Calculated properties

BaSnPb₂O₆ (P4/mmm) by revTPSS (remark: doubtful) -> DOS within ~0.2 eV of EF 0.094 states/eV per atom
Hf₃Zr₂TiN₆ (Cm), [100] axis strained by +1%, remaining dimensions unchanged by GGA-PBE -> DOS within ~0.4 eV of EF 0.354 states/eV per atom, energy difference ΔE with respect to the unstrained lattice 1.612 meV per atom, stress along the uniaxial loading direction (positive for tension) 4.812 GPa
Pb₂SSe, sheet, uniaxial ΔL/L0 = -1% along the in-plane direction orthogonal to a shortest lattice vector by HSE06@PBE -> computed band gap Eg 1.8 eV
ReMoO₆ (P42₁2), (100) biaxial strain, ε = -2% by PET-OMat-S (machine-learned potential) -> volume 13 Å³ per atom